Computed values

Within HSE06 ΔSCF on r²SCAN+rVV10 geometries, a C atom (in C2H5Zn; bonded to 3 H and C) of the adsorbed product of the step O-H* + ZnEt2 → O-ZnEt* + C2H6 on HfO2(001) (monoclinic, hydroxylated, bridging OH at 7.6 nm⁻²) (coverage 0.95 per nm²) (remark: not checked against measurements; the product may have lower forms) is found to have a core-level C 1s binding-energy shift relative to C bonded to 3 H and C in gaseous ZnEt2 of -1.00 eV.